Simulation summary

- tetragonal C1 Si4(1 0 0) surface (I-4m2), 5.3 Å thick layer: PET-OMat-S (machine-learned potential) (remark: doubtful: the cells may differ in a second way, such as a distortion that only some of them made, so their differences needn't come from the stated change) surface energy 1.34 J/m²
- trigonal As2 In6 P3 Sb1(10-10) surface (P31m), 13.0 Å thick layer: DFT (PBE) surface energy 0.40 J/m²
- tetragonal Zr<sub>2</sub>N (zirconium nitride) (P4<sub>2</sub>/mnm), (0 0 1) surface plane, 8.2 Å thick layer: DFT (PBE) (remark: doubtful: it includes the strain energy of another functional's geometry) surface energy 2.19 J/m²
- orthorhombic copper(II) sulfide(0 0 1) surface (Cmcm), 5.3 Å thick layer: DFT (PBE) (remark: doubtful: it includes the strain energy of another functional's geometry) surface energy 0.39 J/m²
- D019 MoCo<sub>3</sub>(10-10) surface, 13.3 Å thick layer: DFT (PBE) surface energy 2.80 J/m²
- tetragonal tin diselenide(1 1 0) surface (I-42d), 8.2 Å thick layer: PW91 (remark: doubtful: it includes the strain energy of another functional's geometry) surface energy 0.45 J/m²
- HgIn (R-3m), (11-20) surface, 11.1 Å film: DFT (PBE) surface energy 0.29 J/m²
- PdCo2 (P63/mmc), (10-10) surface, 3.6 Å film: MEAM (force field) surface energy 2.24 J/m²
- WC-type niobium nitride(11-20) surface, 8.8 Å thick layer: PW91 (remark: doubtful: it includes the strain energy of another functional's geometry) surface energy 2.88 J/m²
- orthorhombic TiNiGe<sub>2</sub> (titanium nickel germanide) (Pmn2<sub>1</sub>), (1 0 0) surface plane, 3.9 Å thick layer: DFT (r2SCAN) surface energy 1.10 J/m²
- cubic NiP2 (Pa-3), (001) surface, 10.8 Å film: DFT (r2SCAN) (remark: doubtful: it includes the strain energy of another functional's geometry) surface energy 1.19 J/m²
- tetragonal intermetallic RuNiAl<sub>2</sub>(1 1 0) surface (P4/mmm), 4.2 Å thick layer: DFT (PBEsol) surface energy 2.33 J/m²